Computed values

crystal, symmetry, system, method, remark, electronic DOS in a window of about ±0.4 eV centered on the Fermi energy [states/eV per atom]
WRu3O8, "P2/m, No. 10", -, PBE, -, 0.635
Pt3Te5Se, "R3, No. 146", "neutral Se_Te defect (site 1 of 3), cell size N_atoms = 36", PBE, doubtful, 0.399
Rh2LiAuPb8, "P422, No. 89", -, r²SCAN, -, 0.474
AlCu, P4/mmm, -, r²SCAN, -, 0.265
PtMo3Se8, "Pmm2, No. 25", "neutral V_Se defect (site 1 of 4), cell size N_atoms = 24", rVV10, -, 0.297
Hf2Nb2C2PN, "I4/mmm, No. 139", "neutral N_P defect, cell size N_atoms = 32", TPSS, -, 0.406
CoPtSi4, "P4/mmm, No. 123", "Fe_Co defect, 1-in-4 replacement", LDA, -, 0.262
Nb2W2Mo, "Cm, No. 8", "Zr_Nb defect (8-fold site), x_Zr = 25%", r²SCAN, -, 0.672